Relaxed structures from a DFT study of the reaction SiH2Cl2* → SiHCl2* + H* on Si-terminated tetragonal WSi2(112) precovered with 4.0 N(CH3)2 per nm²

They can include metastable forms and reference structures, such as a clean host or a free molecule. Learned potentials proposed many of the starting structures, and made any amorphous part.

A slab (C10H30N5Si60W24), relaxed in rev-vdW-DF2 with the first 48 atoms held:
129
Lattice="12.8777 0 0 -3.2607 9.6582 0 0 0 27.5" pbc="T T F"
Si 3.079 3.092 6
Si 9.518 3.092 6
Si -0.154 6.311 6
Si 6.285 6.311 6
Si 3.051 9.531 6
Si 9.49 9.531 6
Si 5.51 2.3 6.67
Si 11.949 2.3 6.67
Si 2.276 5.519 6.67
Si 8.715 5.519 6.67
Si -0.957 8.739 6.67
Si 5.482 8.739 6.67
W 1.479 1.485 7.322
W 7.918 1.485 7.322
W 4.685 4.705 7.322
W 11.124 4.705 7.322
W 1.451 7.924 7.322
W 7.89 7.924 7.322
Si 3.887 0.671 7.973
Si 10.326 0.671 7.973
Si 0.654 3.89 7.973
Si 7.093 3.89 7.973
Si 3.86 7.109 7.973
Si 10.299 7.109 7.973
Si 3.085 3.098 8.643
Si 9.524 3.098 8.643
Si -0.148 6.317 8.643
Si 6.29 6.317 8.643
Si 3.057 9.537 8.643
Si 9.496 9.537 8.643
W 5.493 2.283 9.294
W 11.932 2.283 9.294
W 2.26 5.503 9.294
W 8.699 5.503 9.294
W -0.973 8.722 9.294
W 5.465 8.722 9.294
Si 1.462 1.468 9.946
Si 7.901 1.468 9.946
Si 4.668 4.688 9.946
Si 11.107 4.688 9.946
Si 1.435 7.907 9.946
Si 7.874 7.907 9.946
Si 3.893 0.676 10.616
Si 10.332 0.676 10.616
Si 0.66 3.896 10.616
Si 7.099 3.896 10.616
Si 3.866 7.115 10.616
Si 10.304 7.115 10.616
W 3.085 3.096 11.259
W 9.515 3.101 11.26
W -0.149 6.315 11.264
W 6.292 6.312 11.267
W 3.053 9.536 11.258
W 9.496 9.53 11.252
Si 5.51 2.307 11.872
Si 11.949 2.301 11.878
Si 2.275 5.522 11.883
Si 8.706 5.524 11.896
Si -0.955 8.737 11.879
Si 5.477 8.746 11.886
Si 1.452 1.443 12.783
Si 7.903 1.446 12.771
Si 4.66 4.689 12.78
Si 11.117 4.676 12.765
Si 1.428 7.895 12.793
Si 7.884 7.89 12.778
W 10.357 0.697 13.145
W 0.667 3.895 13.141
W 3.88 7.131 13.138
W 3.91 0.696 13.162
W 7.11 3.914 13.176
W 10.334 7.13 13.16
Si 9.519 3.033 13.851
Si 3.033 3.058 13.852
Si -0.156 6.24 13.875
Si 6.27 6.268 13.883
Si 3.041 9.447 13.876
Si 9.469 9.461 13.855
Si 5.646 2.232 14.333
Si -0.717 2.206 14.51
Si 9.034 5.376 14.528
Si 2.424 5.468 14.509
Si -0.829 8.728 14.51
Si 5.707 8.68 14.493
H 9.127 1.231 16.204
N -0.711 2.17 16.248
N -0.802 8.74 16.248
N 5.48 8.822 16.222
H 3.647 0.815 16.339
H 0.101 4.1 16.326
N 8.887 5.378 16.276
N 2.496 5.452 16.261
H 8.381 7.426 16.296
H 4.087 4.071 16.356
H 11.398 0.219 16.482
H 4.813 6.841 16.499
H -1.947 6.982 16.477
H 1.177 7.08 16.474
H 9.323 3.349 16.621
H 7.478 0.795 16.741
C 8.549 0.494 16.777
C 8.22 6.516 16.892
C 3.104 0.136 17.011
C -0.243 3.312 17.01
H 7.643 3.811 17.041
C 8.7 4.154 17.036
C 3.322 4.521 17.006
H 7.126 6.351 16.97
C 4.724 7.832 16.963
H 3.648 8.097 16.987
C 11.836 1.03 17.08
C 1.646 6.29 17.081
C -1.536 7.804 17.08
H 2.732 3.698 17.46
H -0.138 0.644 17.591
H 2.36 0.731 17.58
H 0.837 5.714 17.575
H -2.373 8.306 17.602
H 0.601 3.029 17.669
H -1.048 3.724 17.651
H 0.561 9.37 17.74
H 8.873 0.524 17.833
H 3.847 5.046 17.827
H 11.109 1.312 17.864
H 8.612 6.689 17.911
H 2.231 6.777 17.883
H -0.875 7.373 17.855
H 5.087 7.774 18.007
H 9.012 4.316 18.084
